{"formula": "Sc4SbTe3", "sg": "I4/mmm", "case": "(100) surface, 14.5 Å film", "xc": "HSE06", "density of states within about 0.2 eV of the Fermi level [states/eV per atom]": 0.485}
{"formula": "W6Mo", "sg": "Fmmm, #69", "case": "(100) surface, 7.9 Å thick layer", "xc": "r2SCAN", "density of states within about 0.2 eV of the Fermi level [states/eV per atom]": 0.812}
{"formula": "Ti2W", "sg": "I4/mmm, #139", "case": "(110) surface, 9.0 Å thick layer", "xc": "PBEsol", "density of states within about 0.2 eV of the Fermi level [states/eV per atom]": 1.591}
{"formula": "TiNb2Cu", "sg": "P4mm, #99", "case": "(110) surface, 4.6 Å thick layer", "xc": "r2SCAN", "density of states within about 0.2 eV of the Fermi level [states/eV per atom]": 1.022}